formula & space group & functional & σ$_{abs}$/V for a small spherical nanoparticle in water at λ = 400–700 nm [μm²/μm³] & σ$_{abs}$/V for a small spherical nanoparticle in water at λ = 700–1350 nm [μm²/μm³] \\
\hline
Y$_{2}$CuZn$_{3}$Ga$_{4}$ & #115 & DFT-r2SCAN & 14 & 5.5 \\
Cu$_{6}$GaGe & #25 & DFT-r2SCAN & 21 & 2.2 \\
YPtZnGe$_{2}$ & #119 & DFT-r2SCAN & 14 & 4.3 \\
Ce$_{2}$Ni$_{7}$P$_{4}$ & #31 & DFT-r2SCAN & 17 & 5.3 \\